{"compound": "F on O's site in amorphous Ga-Zn oxide (Ga:Zn = 2:1)", "system": "at an O site originally bonded to Ga at 1.82 Å, Ga at 1.84 Å, Zn at 1.95 Å", "method": "HSE", "remark": "a learned potential made the glass; not checked against measurements; one site in one model; includes a lasting rearrangement of the glass", "reaction energy of filling the O vacancy (negative if favourable) (from ½F2, charge 0 when empty and +1 when filled, Fermi level at the conduction band minimum) [eV]": -3.98, "reaction energy of filling the O vacancy (negative if favourable) (from ½F2, charge +2 when empty and +1 when filled, Fermi level at the conduction band minimum) [eV]": -5.15}
{"compound": "N_O defect in a-In-Ga-O (In/Ga = 1/1)", "system": "oxygen position formerly bound to three gallium atoms at 1.89, 1.92 and 2.20 Å and one indium atom at 2.16 Å", "method": "r²SCAN", "remark": "a learned potential made the glass; not checked against measurements, and a related check on crystals missed; one site in one model", "reaction energy of filling the O vacancy (negative if favourable) (from ½N2, charge 0 when empty and -1 when filled, Fermi level at the conduction band minimum) [eV]": 0.52, "reaction energy of filling the O vacancy (negative if favourable) (from ½N2, charge +2 when empty and -1 when filled, Fermi level at the conduction band minimum) [eV]": 1.07}
{"compound": "substitutional N at the O site in amorphous InGaZnO4 quenched at 270 K/ps", "system": "fourfold O site in the pristine host, with Ga at 1.88 Å, In at 2.08 and 2.36 Å, and Zn at 2.28 Å", "method": "HSE", "remark": "a learned potential made the glass; not checked against measurements, and a related check on crystals missed; one site in one model", "reaction energy of filling the O vacancy (negative if favourable) (from ½N2, charge 0 when empty and -1 when filled, Fermi level at the conduction band minimum) [eV]": 0.55, "reaction energy of filling the O vacancy (negative if favourable) (from ½N2, charge +2 when empty and -1 when filled, Fermi level at the conduction band minimum) [eV]": 0.01}
{"compound": "N_O defect in a-In-Ga-Zn-O with a cation ratio of In:Ga:Zn = 1:4:1", "system": "Ga–O bond distances of 1.83, 1.92 and 2.15 Å at this oxygen site before the defect is introduced", "method": "HSE", "remark": "a learned potential made the glass; not checked against measurements, and a related check on crystals missed; one site in one model", "reaction energy of filling the O vacancy (negative if favourable) (from ½N2, charge 0 when empty and -1 when filled, Fermi level at the conduction band minimum) [eV]": -0.51, "reaction energy of filling the O vacancy (negative if favourable) (from ½N2, charge +2 when empty and -1 when filled, Fermi level at the conduction band minimum) [eV]": -0.82}
{"compound": "N_O defect in a-In-Zn-O (In/Zn = 1/5)", "system": "on a fourfold-coordinated O site with Zn neighbors at 1.94, 1.94, 2.03 and 2.14 Å in the defect-free host", "method": "HSE", "remark": "a learned potential made the glass; not checked against measurements, and a related check on crystals missed; one site in one model", "reaction energy of filling the O vacancy (negative if favourable) (from ½N2, charge 0 when empty and -1 when filled, Fermi level at the conduction band minimum) [eV]": 1.26, "reaction energy of filling the O vacancy (negative if favourable) (from ½N2, charge +2 when empty and -1 when filled, Fermi level at the conduction band minimum) [eV]": 2.03}
{"compound": "N on O's site in amorphous In-Zn oxide (In:Zn = 5:1)", "system": "at an O site originally bonded to Zn at 1.86 Å, Zn at 1.98 Å, In at 2.04 Å", "method": "r²SCAN", "remark": "a learned potential made the glass; not checked against measurements, and a related check on crystals missed; one site in one model; in a larger cell the conduction band may take its electrons", "reaction energy of filling the O vacancy (negative if favourable) (from ½N2, charge 0 when empty and -1 when filled, Fermi level at the conduction band minimum) [eV]": 2.69, "reaction energy of filling the O vacancy (negative if favourable) (from ½N2, charge +2 when empty and -1 when filled, Fermi level at the conduction band minimum) [eV]": 2.28}
{"compound": "F on O's site in amorphous In2O3", "system": "at an O site originally bonded to In at 2.17 Å, In at 2.18 Å, In at 2.29 Å, In at 2.37 Å", "method": "HSE", "remark": "a learned potential made the glass; not checked against measurements; one site in one model", "reaction energy of filling the O vacancy (negative if favourable) (from ½F2, charge +2 when empty and +1 when filled, Fermi level at the conduction band minimum) [eV]": -3.48}
{"compound": "Cl_O defect in a-Ga-Zn-O (Ga/Zn = 1/5)", "system": "site: O, original bonds: O–Ga 1.82 Å, O–Ga 1.84 Å, O–Zn 1.98 Å", "method": "HSE", "remark": "a learned potential made the glass; not checked against measurements; one site in one model", "reaction energy of filling the O vacancy (negative if favourable) (from ½Cl2, charge 0 when empty and +1 when filled, Fermi level at the conduction band minimum) [eV]": -1.58, "reaction energy of filling the O vacancy (negative if favourable) (from ½Cl2, charge +2 when empty and +1 when filled, Fermi level at the conduction band minimum) [eV]": -1.86}
{"compound": "F_O defect in a-In-Ga-Zn-O with a cation ratio of In:Ga:Zn = 2:1:3", "system": "at an O site originally bonded to Ga at 1.84 Å, Zn at 2.00 Å, Ga at 2.15 Å, In at 2.18 Å", "method": "HSE", "remark": "a learned potential made the glass; not checked against measurements; one site in one model", "reaction energy of filling the O vacancy (negative if favourable) (from ½F2, charge 0 when empty and +1 when filled, Fermi level at the conduction band minimum) [eV]": -4.35, "reaction energy of filling the O vacancy (negative if favourable) (from ½F2, charge +2 when empty and +1 when filled, Fermi level at the conduction band minimum) [eV]": -4.14}
{"compound": "N_O defect in a-In-Zn-O (In/Zn = 1/1)", "system": "O site originally coordinated by three Zn at 1.92, 1.96 and 2.04 Å and one In at 2.21 Å", "method": "r²SCAN", "remark": "a learned potential made the glass; not checked against measurements, and a related check on crystals missed; one site in one model; in a larger cell the conduction band may take its electrons", "reaction energy of filling the O vacancy (negative if favourable) (from ½N2, charge 0 when empty and -1 when filled, Fermi level at the conduction band minimum) [eV]": 1.07, "reaction energy of filling the O vacancy (negative if favourable) (from ½N2, charge +2 when empty and -1 when filled, Fermi level at the conduction band minimum) [eV]": 2.17}
{"compound": "N_O defect in a-In-Ga-Zn-O with a cation ratio of In:Ga:Zn = 3:1:1", "system": "avg. over sites", "method": "HISS", "remark": "a learned potential made the glass; not checked against measurements, and a related check on crystals missed", "reaction energy of filling the O vacancy (negative if favourable) (from ½N2, charge 0 when empty and -1 when filled, Fermi level at the conduction band minimum) [eV]": 0.16}
{"compound": "F_O defect in a-In-Ga-Zn-O with a cation ratio of In:Ga:Zn = 4:2:3", "system": "In–O bond distances of 2.05, 2.10 and 2.11 Å at this oxygen site before the defect is introduced", "method": "r²SCAN", "remark": "a learned potential made the glass; not checked against measurements; one site in one model", "reaction energy of filling the O vacancy (negative if favourable) (from ½F2, charge 0 when empty and +1 when filled, Fermi level at the conduction band minimum) [eV]": -4.62, "reaction energy of filling the O vacancy (negative if favourable) (from ½F2, charge +2 when empty and +1 when filled, Fermi level at the conduction band minimum) [eV]": -4.56}